Simulation summary

compound, symmetry, case, functional, 100 × F_cubic/F_harmonic at classical thermal displacements, 100 × τ_4ph⁻¹/τ_total⁻¹ for heat-carrying modes, percentage of lattice thermal conductivity from wave-like tunnelling
Zn3BeO4, I-42m, at 600 K, r2SCAN, 27, 12, 4
wurtz-kesterite Ag₂FeSiS₄, -, at 300 K, r2SCAN, 21, 24, 23